Q: What does HSEsol give for a Hf atom occupying a Zr lattice site in Zr3Mo3N4 (R32) (1-in-12 replacement)?
A: The density of states within about 0.4 eV of the Fermi energy is 0.363 states/eV per atom.

Task: estimate the r2SCAN result for Co5CuAl6 (Cmmm).
Answer: density of states within about 0.4 eV of the Fermi energy 0.372 states/eV per atom, spin polarisation of the electronic states near the Fermi level 30.69 % and maximum atom-resolved spin moment 0.783 Bohr magnetons

Q: What does PBEsol give for the (100) surface of CaScSe2 (P4/nmm) (4.0 Å film)?
A: The density of states within about 0.2 eV of the Fermi energy is 0.768 states/eV per atom.

Task: estimate the PBEsol result for neutral antisite Se on the B sublattice in Y5BSe4 (I4/m) (supercell of 40 atoms).
Answer: density of states within about 0.4 eV of the Fermi energy 0.361 states/eV per atom

Task: estimate the HSE03 result for V3PtN (100) (C2/m) (17.6 Å thick film).
Answer: work function Φ 4.9 eV

Q: What does PBEsol+DMFT give for MnNi5Sb (P4/mmm)?
A: The largest lasting magnetic moment of any d shell in the paramagnetic regime is 3.497 Bohr magnetons and the largest instantaneous d-shell moment m_inst is 3.663 Bohr magnetons.

Q: What does optB88-vdW give for LaIrSn3 (100) (I4mm) (4.8 Å thick film)?
A: The density of states within about 0.2 eV of the Fermi energy is 0.856 states/eV per atom.

Task: estimate the r2SCAN+rVV10 result for μ-Ta6Ni7 (10-11) (8.2 Å thick film).
Answer: work function Φ 4.4 eV